Simulation summary

r2SCAN+D3(BJ) gives Ga2O3 (Pnma) a lattice parameter along the a axis of 5.562 Å, a cell length b of 2.916 Å, a lattice parameter c of 13.95 Å, a ρ_calc of 5.502 g/cm^3, an avg. NN distance r_NN of 1.868 Å and a min. Ga–1NN distance of 1.844 Å. Measurements on Ga2O3 (corundum, R-3c) find a density of 6.44 g/cm³ (calculated from unit cell).
r2SCAN meta-GGA gives rhombohedral Al4B3P3As4 (R3m) (+0.75% uniaxial deformation along [0001]) a lattice parameter along the a axis of 3.668 Å, a lattice parameter c of 65.11 Å, a ρ_calc of 3.501 g/cm^3, an avg. NN distance r_NN of 2.200 Å, a min. P–1NN distance of 2.203 Å and a maximum distance from P to its first-shell neighbors of 2.381 Å.
r2SCAN meta-GGA gives orthorhombic La2Rh2PdSn3 (Amm2) (biaxial ε_∥ = +1%, (001) plane) a lattice parameter along the a axis of 4.581 Å, a cell length b of 4.401 Å, a lattice parameter c of 18.89 Å, a ρ_calc of 8.251 g/cm^3, an avg. NN distance r_NN of 2.818 Å and a min. La–1NN distance of 3.400 Å.
r2SCAN meta-GGA gives orthorhombic HfZr2N (Immm) a lattice parameter along the a axis of 3.353 Å, a cell length b of 4.369 Å, a lattice parameter c of 9.876 Å, a ρ_calc of 8.607 g/cm^3, an avg. NN distance r_NN of 2.228 Å and a min. Zr–1NN distance of 2.271 Å.
r2SCAN meta-GGA predicts that orthorhombic ZrPd6Ga (Cmmm) (ordered P4/mmm structure) has a lattice parameter along the a axis of 5.611 Å, a cell length b of 5.613 Å, a lattice parameter c of 7.795 Å, a ρ_calc of 10.81 g/cm^3 and an avg. NN distance r_NN of 2.763 Å.
r2SCAN meta-GGA predicts that tetragonal AgInTe2 (I-42d) has a lattice parameter along the a axis of 6.515 Å, a lattice parameter c of 12.84 Å, a ρ_calc of 5.826 g/cm^3 and an avg. NN distance r_NN of 2.800 Å. In the lab, AgInTe2 (I-42d) shows a = 6.42, c = 12.59 Å (chalcopyrite, 298 K) and a density of 6.12 g/cm³ (chalcopyrite, X-ray).
r2SCAN meta-GGA gives orthorhombic Ag2SiSeTe2 (Cmc2_1) (biaxial ε_∥ = +1.6%, (100) plane) a lattice parameter along the a axis of 12.89 Å, a cell length b of 7.625 Å, a lattice parameter c of 7.017 Å, a ρ_calc of 5.566 g/cm^3, an avg. NN distance r_NN of 2.521 Å and a min. Si–1NN distance of 2.366 Å.
r2SCAN meta-GGA predicts that Y3SiN (Cmcm) (-0.5% biaxial strain in the (001) plane) has a lattice parameter along the a axis of 3.699 Å, a cell length b of 12.13 Å, a lattice parameter c of 9.298 Å, a ρ_calc of 4.917 g/cm^3, an avg. NN distance r_NN of 2.541 Å and a min. Y–1NN distance of 2.429 Å.
GGA-PBEsol predicts that tetragonal WFe2Ni (P4/mmm) (biaxial ε_∥ = -1.6%, (001) plane) has a lattice parameter along the a axis of 3.551 Å, a lattice parameter c of 3.584 Å, a ρ_calc of 13.01 g/cm^3, an avg. NN distance r_NN of 2.511 Å, a min. Fe–1NN distance of 2.511 Å and a maximum distance from Fe to its first-shell neighbors of 2.523 Å.
r2SCAN meta-GGA predicts that monoclinic Pd4AuIn (C2/m) (biaxial ε_∥ = +1.6%, (001) plane) has a lattice parameter along the a axis of 9.074 Å, a cell length b of 4.013 Å, a lattice parameter c of 5.702 Å, a ρ_calc of 12.54 g/cm^3, an avg. NN distance r_NN of 2.821 Å and a min. In–1NN distance of 2.821 Å.
r2SCAN+D3(BJ) gives trigonal Zr3S2Se2Te2 (P-3m1) a lattice parameter along the a axis of 3.808 Å, a lattice parameter c of 18.86 Å, a ρ_calc of 5.263 g/cm^3, an avg. NN distance r_NN of 2.680 Å, a min. S–1NN distance of 2.552 Å and a maximum distance from S to its first-shell neighbors of 2.552 Å.
r2SCAN meta-GGA predicts that tetragonal Ti3MnPd4 (P4/mmm) has a lattice parameter along the a axis of 3.108 Å, a lattice parameter c of 12.25 Å, a ρ_calc of 8.758 g/cm^3, an avg. NN distance r_NN of 2.625 Å, a min. Pd–1NN distance of 2.628 Å and a maximum distance from Pd to its first-shell neighbors of 3.261 Å.